Calculated properties

crystal, space group, case, functional, result
Nb4NiGa, P4/mcc, -, r2SCAN with the coupling to phonons, "Sommerfeld coefficient γ in r2SCAN, with any correction for spin-orbit coupling 19.09 mJ/(mol K²)"
HfSiS, P4/nmm, -, "Eliashberg theory (on r2SCAN's linear response, with PBEsol's spin-orbit correction)", "Sommerfeld coefficient γ in r2SCAN, with any correction for spin-orbit coupling 0.90 mJ/(mol K²); superconducting temperature by anisotropic Eliashberg theory in r2SCAN, with any correction for spin-orbit coupling 0.0 K; electron-phonon coupling λ 0.12; superconducting temperature by isotropic Eliashberg theory 0.0 K; product of λ and the phonons' mean square energy in r2SCAN, with any correction for spin-orbit coupling 129 meV²; logarithmic mean energy of the phonons that couple in r2SCAN, with any correction for spin-orbit coupling 26.8 meV"
molybdenum diphosphide (MoP2), Cmc21, -, r2SCAN with the coupling to phonons, "Sommerfeld coefficient γ in r2SCAN, with any correction for spin-orbit coupling 1.43 mJ/(mol K²)"
Sc8InS4, I4/m, -, r2SCAN with the coupling to phonons, "Sommerfeld coefficient γ in r2SCAN, with any correction for spin-orbit coupling 11.68 mJ/(mol K²)"
Nb8Ru, I4/mmm, -, r2SCAN with the coupling to phonons, "Sommerfeld coefficient γ in r2SCAN, with any correction for spin-orbit coupling 33.60 mJ/(mol K²)"
rocksalt zirconium monoarsenide, -, -, r2SCAN with the coupling to phonons, "Sommerfeld coefficient γ in r2SCAN, with any correction for spin-orbit coupling 4.57 mJ/(mol K²)"
TaNb4C4, I4/m, -, "Eliashberg theory (on r2SCAN's linear response, with PBEsol's spin-orbit correction)", "Sommerfeld coefficient γ in r2SCAN, with any correction for spin-orbit coupling 11.87 mJ/(mol K²); superconducting temperature by anisotropic Eliashberg theory in r2SCAN, with any correction for spin-orbit coupling 5.4 K; electron-phonon coupling λ 0.60; superconducting temperature by isotropic Eliashberg theory 4.6 K; spread of the superconducting gap over the Fermi surface in r2SCAN, with any correction for spin-orbit coupling 57 %; London penetration depth without defects in r2SCAN, with any correction for spin-orbit coupling 63 nm"
SrCaSi4, I-4m2, spin-orbit: if heavy, r2SCAN with the coupling to phonons, "Sommerfeld coefficient γ in r2SCAN, with any correction for spin-orbit coupling 5.24 mJ/(mol K²)"
TiTa6Mo5, Cmmm, -, "Eliashberg theory (on r2SCAN's linear response, with PBEsol's spin-orbit correction)", "Sommerfeld coefficient γ in r2SCAN, with any correction for spin-orbit coupling 41.15 mJ/(mol K²); superconducting temperature by anisotropic Eliashberg theory in r2SCAN, with any correction for spin-orbit coupling 1.9 K; electron-phonon coupling λ 0.55; superconducting temperature by isotropic Eliashberg theory 1.8 K; spread of the superconducting gap over the Fermi surface in r2SCAN, with any correction for spin-orbit coupling 39 %; London penetration depth without defects in r2SCAN, with any correction for spin-orbit coupling 48 nm"
Ga2Ti7O6, C2/m, -, r2SCAN with the coupling to phonons, "Sommerfeld coefficient γ in r2SCAN, with any correction for spin-orbit coupling 15.63 mJ/(mol K²)"
Y3Pd20P6, Fm-3m, -, r2SCAN with the coupling to phonons, "Sommerfeld coefficient γ in r2SCAN, with any correction for spin-orbit coupling 47.72 mJ/(mol K²)"